compound & system & method & remark & result \\
\hline
Si dangling bond (Si_3≡Si•) with added Cl near the Al2O3/Si(001) interface & d = 0.9 Å into Si, interface 1: upper Si(001)/Al2O3 & r²SCAN & one site in one model; the site was built around H, so may be tight; a lower structure may be missing; the passivant also bonds to other atoms; not checked against measurements & ΔE_rxn for passivation (ref. molecular Cl2, EF at Si midgap, neg. = exothermic) -1.33 eV; defect passivation energy with HCl as the reactant and 1/2 H2 as the byproduct (Fermi energy at the center of the silicon bandgap, negative if exothermic) -0.36 eV \\
V_O + Cl near the interface of a-SiO2 on a-InGaZnO4 & depth in a-InGaZnO4 = 0.7 Å, relative to interface 2 & HSE06 & one site in one model; a lower structure may be missing; not checked against measurements & passivation reaction energy referenced to Cl2 molecules, with the Fermi level at mid-gap of amorphous InGaZnO4 (negative = exothermic) 0.33 eV; ΔE_pass for HCl → passivated defect + 1/2 H2, EF at midgap of a-InGaZnO4 (negative = exothermic) 1.31 eV \\
Si dangling bond (backed by two Si and one Ge) with added Cl near the interface of HfO2/SiO2 on Si0.75Ge0.25(001) strained to Si & depth 0.5 Å in Si0.75Ge0.25 from interface 1, upper Si0.75Ge0.25(001)/SiO2 interface & HISS & one site in one model; the site was built around H, so may be tight; a lower structure may be missing; not checked against measurements & passivation reaction energy Er (products minus reactants) using Cl2 molecules as the reference, with the Fermi level halfway between the Si0.75Ge0.25 band edges -2.87 eV; passivation reaction energy (negative if exothermic) from HCl, releasing 1/2 H2 (Fermi level at mid-gap of Si0.75Ge0.25) -1.85 eV \\
V_O + Cl near the interface of a-Al2O3 on a-InGaZnO4 & depth in a-Al2O3 = 1.2 Å, relative to interface 1 & HSE06 & one site in one model; includes a wider rearrangement of the stack; a lower structure may be missing; not checked against measurements & passivation reaction energy referenced to Cl2 molecules, with the Fermi level at mid-gap of amorphous InGaZnO4 (negative = exothermic) 0.24 eV; ΔE_pass for HCl → passivated defect + 1/2 H2, EF at midgap of a-InGaZnO4 (negative = exothermic) 1.22 eV \\
oxygen vacancy after Cl addition in the near-interface region of Al2O3 (amorphous) on In2O3(001) (bixbyite) & 7.3 Å from interface 1, on the bixbyite In2O3 side & r²SCAN & one site in one model; not checked against measurements & passivation energy E_pass relative to Cl2 molecules at EF = E_VBM + Eg/2 of bixbyite In2O3 (< 0 if exothermic) -0.66 eV; passivation reaction energy (negative if exothermic) from HCl, releasing 1/2 H2 (Fermi level at mid-gap of bixbyite In2O3) 0.31 eV \\
V_O + Cl near the interface of a-HfO2 on a-In2O3 & depth in a-HfO2 = 0.0 Å, relative to interface 1 & HSE06 & one site in one model; a lower structure may be missing; not checked against measurements & passivation reaction energy referenced to Cl2 molecules, with the Fermi level at mid-gap of amorphous In2O3 (negative = exothermic) 0.35 eV; ΔE_pass for HCl → passivated defect + 1/2 H2, EF at midgap of a-In2O3 (negative = exothermic) 1.33 eV \\
threefold-coordinated Si site (two Si neighbors, one O neighbor) with Cl added to its dangling bond near the HfO2/Si(001) boundary & distance from interface 2 0.6 Å, within Si, underside (001) face adjoining HfO2 & HISS & one site in one model; the site was built around H, so may be tight; a lower structure may be missing; not checked against measurements & ΔE_rxn for passivation (ref. molecular Cl2, EF at Si midgap, neg. = exothermic) -2.95 eV; defect passivation energy with HCl as the reactant and 1/2 H2 as the byproduct (Fermi energy at the center of the silicon bandgap, negative if exothermic) -1.93 eV \\